Simulation summary

amorphous In-Ga-Zn oxide (In:Ga:Zn = 2:1:3), Zn atom (bonded to 4 O; 2.66 Å from the defect) at interstitial H (charge -1; as H on metal; nearest metals Zn at 1.7 Å, Zn at 1.7 Å, Zn at 2.6 Å, Zn at 2.7 Å and Zn at 3.0 Å) by r2SCAN meta-GGA (remark: such values missed their lab check; a learned potential made the glass; usually not the lowest form at this charge; includes a lasting rearrangement of the glass) -> nuclear quadrupole coupling constant C_Q of ⁶⁷Zn 30.3 MHz, EFG asymmetry parameter η 0.26
amorphous Ga-Zn oxide (Ga:Zn = 1:5), Zn atom (bonded to 4 O; 3.68 Å from the defect) at interstitial H (charge -1; as H on metal; nearest metals Zn at 1.6 Å, Zn at 1.7 Å, Zn at 2.5 Å, Zn at 3.0 Å and Ga at 3.0 Å) by r2SCAN meta-GGA (remark: such values missed their lab check; a learned potential made the glass; usually not the lowest form at this charge; includes a lasting rearrangement of the glass) -> nuclear quadrupole coupling constant C_Q of ⁶⁷Zn -34.2 MHz, EFG asymmetry parameter η 0.40
amorphous indium-zinc oxide (1:5 In:Zn), Zn atom (bonded to 4 O; 3.82 Å from the defect) at an O vacancy (charge 0; the missing O was bonded to 4 Zn; nearest metals Zn at 1.7 Å, Zn at 1.8 Å, Zn at 1.9 Å, Zn at 2.1 Å and Zn at 3.2 Å) by HSE06 on r²SCAN geometries (remark: such values missed their lab check; a learned potential made the glass; it may ionize in a larger cell) -> nuclear quadrupole coupling constant C_Q of ⁶⁷Zn 25.5 MHz
amorphous indium-zinc oxide (1:2 In:Zn), Zn atom (bonded to 3 O and 1 H; to 4 O without the defect; 1.72 Å from the defect) at an O vacancy holding one H (charge +1; as H on metal; the missing O was bonded to 1 In and 3 Zn; nearest metals Zn at 1.9 Å, Zn at 1.9 Å, In at 2.4 Å, Zn at 2.8 Å and In at 3.0 Å) by r2SCAN meta-GGA (remark: such values missed their lab check; a learned potential made the glass; includes a lasting rearrangement of the glass) -> nuclear quadrupole coupling constant C_Q of ⁶⁷Zn 17.1 MHz, EFG asymmetry parameter η 0.58
amorphous gallium-zinc oxide (1:2 Ga:Zn), Zn atom (bonded to 4 O; 3.33 Å from the defect) at an O vacancy holding one H (charge +1; as H on metal; the missing O was bonded to 4 Zn; nearest metals Zn at 1.7 Å, Zn at 1.9 Å, Zn at 2.1 Å, Zn at 2.4 Å and Zn at 3.4 Å) by HSE06 on r²SCAN geometries (remark: such values missed their lab check; a learned potential made the glass; the sign means little, as η is near 1) -> nuclear quadrupole coupling constant C_Q of ⁶⁷Zn -16.2 MHz
amorphous indium gallium zinc oxide with an atomic ratio of In:Ga:Zn = 1:3:6, Zn atom (bonded to 4 O; 1.91 Å from the defect) at an O vacancy (charge +2; the missing O was bonded to 2 Ga and 1 Zn; nearest metals Ga at 1.8 Å, Zn at 1.9 Å, Ga at 2.7 Å, In at 3.1 Å and Zn at 3.1 Å) by HSE06 on r²SCAN geometries (remark: such values missed their lab check; a learned potential made the glass) -> nuclear quadrupole coupling constant C_Q of ⁶⁷Zn 40.4 MHz